r²SCAN with HSE06's edges gives ZnS2 (Pa-3) (partner: Ag(001)) a Schottky barrier for electrons against Ag(001) by r2SCAN with HSE06's edges of 1.02 eV and a Schottky barrier for holes against Ag(001) by r2SCAN with HSE06's edges of 1.48 eV.